Computed values

HfSi2GeO8 (space group Cmmm) by r2SCAN+rVV10 → mean atomic volume 9 A^3/atom
Mg2Ni5CoC2 (space group I4/mmm) by SevenNet-0 (machine-learned potential) → bulk modulus K 145 GPa
InTlS (space group P3m1) by DFT-PBEsol → computed Eg 0.0 eV
TiV3C4 (space group Cmmm) by optB86b-vdW → ΔHf -0.6 eV per atom
Mo3ZrS5Te3 (space group P3m1) by DFT (r2SCAN) → magnetic moment 0.1 μ_B/atom
SiGe (space group P-6m2), +3.6% [0001]/[11-20] shear strain by DFT (LDA) → E(ε) − E(0) 4.094 meV atom⁻¹, tangential stress 1.753 GPa
SnSi7 (space group Cm), (001)-plane biaxial strain: -1.6% by DFT (r2SCAN) (remark: without LO-TO splitting) → maximum zone-center phonon frequency (no LO-TO splitting) 520 cm⁻¹
LaHg3Al (space group I4mm), +1% biaxial strain in the (001) plane by DFT (r2SCAN) → mean atomic volume 24 A^3/atom
Rb2AcYTe3S (space group Pm) by DFT (r2SCAN) → ΔHf -1.8 eV per atom
CoVGe (space group P63/mmc), biaxially strained by -2.4% in the (0001) plane, cell otherwise fixed by DFT (r2SCAN) (remark: doubtful: the average over energy may be far from the value at the Fermi level itself, and can even change the other way) → density of states within about 0.2 eV of the Fermi energy 0.936 states/eV per atom
SnScAl2 (space group P4/mmm), in the Mg2ScSn lattice by DFT-PBEsol → c-axis resistivity scaling figure of merit (ρ0λ) 9.133 10⁻¹⁶ Ω m²
Sc3RuAg2 (space group P4/mmm), +1% uniaxial strain along [001] by DFT-PBEsol (remark: without LO-TO splitting) → maximum zone-center phonon frequency (no LO-TO splitting) 288 cm⁻¹
WNb4 (space group R-3m) by optB88-vdW → mean atomic volume 18 A^3/atom
Ag3CaSi2 (space group Cmmm), in the CaAg3Ga2 lattice by DFT (r2SCAN) → density of states within about 0.2 eV of the Fermi energy 0.315 states/eV per atom, Drude plasma energy ħω_p averaged over directions 5.781 eV, directionally averaged resistivity–mean free path product 13.74 10⁻¹⁶ Ω m²
PtCoSe4 (space group P2/m), under uniaxial strain of -1.5% in the [010] direction by r2SCAN+rVV10 → longest center-to-vertex distance in the Co coordination polyhedron 2.375 Å, mean ε_trans 0.502 %
SnCuRh2 (space group P4/mmm) by DFT (LDA) → ΔHf -0.2 eV per atom